Crystal & Symmetry & System & Functional & Remark & Result \\
\hline
tetragonal SiGeS$_{4}$ & I4$_{1}$/a & - & MS2 & doubtful: it includes the strain energy of another functional's geometry & formation energy referenced to the P42/nmc phases of GeS$_{2}$ and SiS$_{2}$ -5.105 meV per atom \\
monoclinic Gd$_{2}$ZnO$_{4}$ & C2/m & neutral V$_\text{Gd}$ defect (site 2 of 2), 28-atom supercell & HSE06 & doubtful & total magnetization of the cell 46 Bohr magnetons; max. atomic spin moment m$_{s}$ 6.916 Bohr magnetons \\
monoclinic La$_{4}$N$_{2}$Se$_{3}$ & C2/c & Sb$_\text{Se}$ defect (14-fold site), sublattice concentration 1/12 & r2SCAN & - & a-axis lattice constant 13.60 Å; lattice parameter b 10.39 Å; unit-cell edge length c 6.603 Å; mean dopant–neighbour distance over the 14 closest atoms 3.536 Å; relative variation of the volume per atom 1.329 % \\
rhombohedral Ag$_{3}$TiF$_{7}$ & R3m & - & HSE06 & - & calculated largest energy gap near the Fermi level 3.651 eV; calculated energy separation between the highest filled and lowest empty states 3.651 eV \\
hexagonal PtSn & - & Ir$_\text{Pt}$ defect, sublattice concentration 1/16 & AM05 & doubtful: it includes the strain energy of another functional's geometry & energy of substitution 0.63 eV \\
AuCu4 & C2/m & - & r²SCAN+D3(BJ) & - & N(E) within ~0.4 eV of E$_{F}$ 0.271 states/eV per atom \\
monoclinic Na$_{2}$Li$_{2}$ZrS$_{3}$O & Cm & - & PBEsol & - & formation energy -1.65 eV/atom \\
super-Cmcm indium antimonide & - & - & r2SCAN & - & N(E) within ~0.4 eV of E$_{F}$ 0.309 states/eV per atom \\
CeSF & P4/nmm & (100) surface, 13.6 Å film & MS-PBEl & doubtful: it includes the strain energy of another functional's geometry & surface energy γ 0.49 J/m² \\
monoclinic Ta$_{2}$Mo(1 0 0) & C2/m & film 12.0 angstroms in thickness & HSEsol & - & vacuum work function 4.00 eV \\
cubic ScAgCuAl & F$\bar{4}$3m & neutral Ag$_\text{Al}$ defect, vs. pure elements, 32 atoms/cell & r2SCAN & - & formation energy 0.94 eV \\
orthorhombic Mo$_{2}$WHfSi$_{8}$ & Cmmm & - & PBEsol & - & N(E) within ~0.4 eV of E$_{F}$ 0.220 states/eV per atom \\
Ba4CaTe5 & R-3m & - & r²SCAN+SOC & - & hole eff. mass (directional harmonic avg.) 0.411 m_0 \\
orthorhombic Au$_{5}$Ag$_{2}$Al(1 0 0) & Pbam & film 11.2 angstroms in thickness & HSE06 & - & vacuum work function 4.60 eV \\
rhombohedral dibarium nitride(10$\bar{1}$1) & R$\bar{3}$m & film 16.8 angstroms in thickness & r²SCAN+D3(BJ) & - & N(E) within ~0.2 eV of E$_{F}$ 0.480 states/eV per atom \\
hexagonal LaPtPdIn & P$\bar{6}$m2 & - & PBEsol & - & N(E) within ~0.4 eV of E$_{F}$ 0.484 states/eV per atom \\